| Formula | Symmetry | Theory | Density of states within about 0.4 eV of the Fermi energy [states/eV per atom] | Spin polarization ratio near the Fermi energy [%] | max. atomic spin moment ms [μ_B] |
|---|---|---|---|---|---|
| W₂VSnTe₈ | P3m1, No. 156 | rMS-RPBEl | 0.538 | 18.36 | 1.504 |